Calculated properties

Within PET-OMAD-S (machine-learned potential), ordered WMo2Al0.5Ga0.5 (Pmmm) is found to have a volume of 15 Å³/atom.